Q: What does r2SCAN give for wurtzite zinc selenide (biaxially strained by +1% in the (0001) plane) (remark: doubtful: it includes the strain energy of another functional's geometry)?
A: The total energy per atom referenced to zero strain is -0.582 meV per atom.

Task: estimate the SevenNet-0 (machine-learned potential) result for HfRhGe (P-62m) (+2% biaxial strain in the (0001) plane).
Answer: total energy per atom referenced to zero strain 5.577 meV per atom and mean in-plane stress σ_∥ (positive = tensile) 2.563 GPa

Task: estimate the r2SCAN result for a sheet of In6TeSSe4 (+3.2% uniaxial strain in its plane, at right angles to a shortest lattice vector, other dimensions held).
Answer: total energy per atom referenced to zero strain 6.039 meV per atom and 2D uniaxial stress σ (positive in tension) 1.691 N/m

Q: What does CHGNet 0.3.0 (machine-learned potential) give for a sheet of Ge2SSe (+1% uniaxial strain in its plane, at right angles to a shortest lattice vector) (remark: doubtful: it relaxed to a cell whose proportions differ from the given one's by over 8%)?
A: The total energy per atom referenced to zero strain is 0.128 meV per atom and the 2D uniaxial stress σ (positive in tension) is 0.073 N/m.